{"compound": "Cd4STe3", "space_group": "Cm", "method": "optB88-vdW", "volume per atom [Å3/atom]": 33}
{"compound": "orthorhombic Zr₃InB₄ (zirconium indium boride)", "space_group": "Pmmm", "method": "HSE06", "volume per atom [Å3/atom]": 13}
{"compound": "tetragonal HfTiRh₂As₂ (hafnium titanium rhodium arsenide)", "space_group": "P4̄m2", "method": "HSE06", "volume per atom [Å3/atom]": 17}
{"compound": "orthorhombic IF₃", "space_group": "Cmc2₁", "method": "MACE-MPA-0+D3(BJ) (machine-learned potential)", "remark": "doubtful: it relaxed to a cell whose proportions differ from the given one's by over 8%", "volume per atom [Å3/atom]": 18}